Computed values

[r²SCAN on r²SCAN+rVV10 geometries] bare Cu(111), surface Cu atom (bonded to H and 9 Cu, and to Ge of the adsorbate; 0.1 Å above the adsorbate-free surface's top heavy atom; one of 2 alike) beside intact adsorbed Ge2H6, coverage 1.14 per nm² (remark: partly dissociated, with a bond stretched by over 18%; at best metastable, as a reacted form is lower): net Bader charge of the copper atom in the ground state = 0.03 e, Cu Bader charge (core-hole state, incl. hole charge) = 0.54 e